DFT results

| Formula | Symmetry | Theory | Remark | Mixing enthalpy with respect to I4mm SrNiPb3 and I4mm SrNiSn3 [meV atom⁻¹] |
|---|---|---|---|---|
| SrNiSn2Pb | Imm2 | OFR2 | doubtful: it includes the strain energy of another functional's geometry | 8.022 |